Simulation summary

Calculations on trigonal cerium oxytelluride (Ce2O2Te) (No. 164) with HSE06 yield a largest atomic spin magnetic moment of 0.943 μB.
With r2SCAN, we obtain for RbMgSb (P4/nmm) a calculated bandgap of 1.48 eV.